First-principles data

Zr2NbSe4 (C2/m) was studied in r2SCAN meta-GGA, where its ρ × λ (worst axis) equals 56.1 ×10⁻¹⁶ Ω m².

B2 Ge1 Nb4 P1 (P-6m2) was studied in r2SCAN meta-GGA, where its nearest-neighbour Nb–B distance equals 2.26 angstrom, its nearest-neighbour Nb–P distance equals 2.56 angstrom and its nearest-neighbour Nb–Ge distance equals 2.72 angstrom.